Calculated properties

Task: estimate the HSE12 result for GeMn4SiW2 (P4/mmm, tetragonal).
Answer: average volume per atom 12.1 Å3/atom

Task: estimate the PBEsol result for Zr2CoGe2 (C2/m) (at 20 GPa).
Answer: calculated energy gap 0.00 eV